DFT results

r²SCAN predicts that Sc on Hf's site next to W on Hf's site in HfZrO4 in Pc (polar orthorhombic phase, Hf and Zr in alternate (001) planes, charge +1) (remark: such values missed their lab check, which had only other elements) has an initial-state Zr 3d binding-energy shift from the perfect crystal (one atom 3.0 Å from the defect's centre) of 0.27 eV.
r²SCAN gives the Cl-Sc pair (Cl_O–Sc_Zr) in m-ZrO₂ (charge 0, on the O site with 3 Zr at 2.05 to 2.16 Å) (remark: such values missed their lab check, which had only other elements) an initial-state Zr 3d binding-energy shift from the perfect crystal (one atom 3.1 Å from the defect's centre) of 0.16 eV, an initial-state Zr 3d binding-energy shift from the perfect crystal (one atom 3.5 Å from the defect's centre) of 0.07 eV and an initial-state Zr 3d binding-energy shift from the perfect crystal (one atom 4.3 Å from the defect's centre) of -0.07 eV.